Calculated properties

GGA-PBEsol predicts that monoclinic Cu$_2$VYTe$_4$ (space group P2/m, no. 10) (remark: without LO-TO splitting) has a highest Γ-point phonon frequency of 206 cm⁻¹.
r²SCAN+D3(BJ) gives hexagonal TeAsCl (space group P6$_3$mc, no. 186) (uniaxial strain ε = +2.4% along [1$\bar{1}$00]) (remark: without LO-TO splitting) a highest Γ-point phonon frequency of 258 cm⁻¹.
r²SCAN gives Zr2TiN (space group P63/mmc) a V/N of 16.8 Å³ per atom.
HSE predicts that Na2GeN2 (space group I4/mmm) (+1.5% biaxial strain in the (100) plane, other dimensions held) has a calculated E$_g$ of 1.40 eV.
r²SCAN+SOC predicts that rhombohedral AuTi$_2$C (space group R$\bar{3}$m, no. 166) has a calculated E$_g$ of 0.00 eV.
GGA-PBEsol predicts that τ-MnAl (space group P4/mmm) (+0.5% uniaxial strain along [100]) (remark: without LO-TO splitting) has a highest Γ-point phonon frequency of 343 cm⁻¹.
optB86b-vdW gives tetragonal ZnPtY$_2$ (space group P4/mmm, no. 123) a formation energy of -0.83 eV per atom.
GGA-PBEsol predicts that orthorhombic AlCuPt$_2$ (space group Cmmm, no. 65) has a calculated E$_g$ of 0.00 eV.
LDA gives monoclinic Mg$_5$PbSe$_6$ (space group C2/m, no. 12) a calculated E$_g$ of 1.27 eV.
EAM (force field) predicts that orthorhombic Cu$_2$CoPt$_6$W$_3$ (space group Cmmm, no. 65) has a shear modulus (VRH average) of 48.01 GPa, an aggregate Young's modulus Y (VRH) of 133.0 GPa, a highest zone-center phonon frequency of the computed cell of 206.6 cm⁻¹, an excess enthalpy over a mechanical mixture of P4/mmm WPt$_2$Cu and P4/mmm WPt$_2$Co of 0.817 meV atom⁻¹, a Poisson's ratio (Hill) of 0.385 and a longitudinal acoustic velocity (polycrystalline average) of 3.785 km s⁻¹.
r²SCAN predicts that monoclinic Ba$_4$AsSbBr$_2$ (space group P2/m, no. 10) (remark: doubtful) has a harmonic mean of the directional hole effective masses of 0.826 m_e.
HSE06+BSE gives palmierite-type strontium orthovanadate (-3.6% (0001) biaxial strain) a binding energy E$_{bind}$ of the lowest momentum-direct exciton of 1.767 eV, a first bright exciton energy E$_X$ of 3.753 eV and a n at 589 nm including e–h interaction of 2.051.
r²SCAN+D4 predicts that B1 burnt lime (+1.8% [110]/[001] shear strain) has a lowest ω$_{opt}$(Γ) (< 0 if imaginary) of 286.5 cm⁻¹, an ε$_∞$ (isotropic average) of 3.527 and an orientationally averaged refractive index in the long-wavelength limit of 1.878. As measured, unstrained CaO (Fm-3m) has an electronic permittivity of 3.28 (square of refractive index) and a refractive index of 1.837 (single crystal, at 589 nm, 298 K).
r²SCAN gives La6Cu2SiGeSe14 (space group P3) (-3.6% uniaxial strain along [1-100], other dimensions held) a mean distance to the closest neighbouring atom of 2.480 Å, a shortest bond length from Ge to its first coordination sphere of 2.321 Å and a maximum first-shell Ge–neighbour separation r$_{max}$ of 2.371 Å.
r²SCAN gives trigonal In$_2$PAs (space group P3m1, no. 156) (+1.2% (0001) biaxial strain) a strain-induced change in total energy of 3.225 meV atom⁻¹ and a mean biaxial stress (tension positive) of 1.559 GPa.
GGA-PBEsol predicts that hexagonal Hf$_2$N$_2$Se (space group P6$_3$/mmc, no. 194) has a lowest ω$_{opt}$(Γ) (< 0 if imaginary) of 53.65 cm⁻¹, a Tr(κ$_L$)/3 at 300 K of 17.80 W/m-K, a κ$_{ph}$(300 K) perpendicular to the c axis of 21.90 W/m-K, a c-axis component of the lattice thermal conductivity tensor at 300 K of 9.610 W/m-K and an average κ$_L$ at 300 K (isotopically pure) of 19.44 W/m-K.
rVV10 gives trigonal ZnPbTe$_2$ (space group P3m1, no. 156) a bulk modulus B of 24 GPa.
GGA-PBEsol gives tetragonal Cu$_2$LaP$_2$ (space group I4/mmm, no. 139) a bulk modulus B of 111 GPa.
HSE predicts that tetragonal RhMo$_2$Ti$_3$ (space group P4/mmm, no. 123) has a formation energy of -0.38 eV per atom.
r²SCAN predicts that monoclinic Bi$_2$EuLi$_3$S$_6$ (space group C2/m, no. 12) has a density of electronic states g(E) within roughly 0.4 eV on either side of the Fermi level of 0.396 states/eV per atom, a spin polarization P close to the Fermi level of 48.35 % and a largest single-site spin moment (m$_{max}$) of 6.418 Bohr magnetons.
vdW-DF2 gives tetragonal RhRuSrAs$_2$ (space group I$\bar{4}$m2, no. 119) a formation energy of -0.67 eV per atom.
r²SCAN predicts that orthorhombic PtIrSr$_2$N$_2$ (space group Pmmm, no. 47) has an a of 3.755 Å, a b of 3.823 Å, a c of 7.804 Å, a theoretical density of 8.753 g/cm^3, a mean distance to the closest neighbouring atom of 2.168 Å and a mean interatomic distance between nitrogen and its 2 nearest neighbouring atoms of 1.894 Å.
r²SCAN+D4 predicts that CdInAsS (space group R3m) (+1.5% uniaxial strain along [0001]) has a calculated E$_g$ of 0.43 eV.
HSE predicts that tetragonal Al$_3$MoNbTi$_3$ (space group P4mm, no. 99) has a calculated E$_g$ of 0.00 eV.